Calculated properties

With CHGNet 0.3.0 (machine-learned potential), we obtain for Li2MoNaO4 (P-42c) (remark: doubtful: it relaxed to a cell whose proportions differ from the given one's by over 8%) an average volume per atom of 13 A^3/atom.

With HSE06+D3(BJ), we obtain for C14H4Te12 (P-1) (under an applied pressure of 4.5 GPa) an average volume per atom of 17 A^3/atom.

Calculations on HfScIr2 (Pm-3m) with DFT-PBEsol yield an average volume per atom of 17 A^3/atom.

With r2SCAN+D3(BJ), we obtain for Ti2SiPTe2 (P-4m2) an average volume per atom of 20 A^3/atom.

Calculations on double perovskite MnNiO6Sc2 with DFT-r2SCAN yield an average volume per atom of 10 A^3/atom.

With r2SCAN+D3(BJ), we obtain for GaIn2STe2 (P4mm) (under an applied pressure of 1 GPa) an average volume per atom of 28 A^3/atom.

With MACE-MPA-0 (machine-learned potential), we obtain for ordered Cd0.125Hg0.875S0.75Se0.25 (P3m1) an average volume per atom of 28 A^3/atom.

Calculations on Bi2GeIn4Te (I-42m) with PET-OMAD-S+D3(BJ) (machine-learned potential) yield an average volume per atom of 34 A^3/atom.

Calculations on AgBiZn (C2/m) with PET-OMat-S (machine-learned potential) yield an average volume per atom of 23 A^3/atom.

With MACE-MPA-0 (machine-learned potential), we obtain for In5Zn (Pmma) an average volume per atom of 26 A^3/atom.

Calculations on Pb6CdSTe6 (R3m) (-0.5% biaxial strain in the (0001) plane) with PET-MAD-S 1.6 (machine-learned potential) yield an average volume per atom of 33 A^3/atom.

With DFT-r2SCAN, we obtain for CrB-type YSi (Cmcm) an average volume per atom of 22 A^3/atom.

Calculations on C4Se6 (P2_1/c) (under an applied pressure of 1 GPa) with rVV10 yield an average volume per atom of 21 A^3/atom.

With DFT-PBEsol, we obtain for Nb4Ta5 (I4/mmm) (uniaxial strain ε = +1.5% along [001]) an average volume per atom of 18 A^3/atom.

Calculations on TiTaCo2Al4 (Pmm2) (-0.75% biaxial strain in the (010) plane) with DFT-r2SCAN yield an average volume per atom of 14 A^3/atom.

Calculations on TlZr5 (Cmmm) with DFT-PBEsol yield an average volume per atom of 22 A^3/atom.